DFT results

Crystal; Space group; Case; Method; D(E) averaged from about 0.4 eV below to about 0.4 eV above E_F [states/eV per atom]
BaPt₂Zn₂; I4/mmm; potassium substituting for barium (KBa), 1 in every 5 substituted; r²SCAN+SOC; 0.355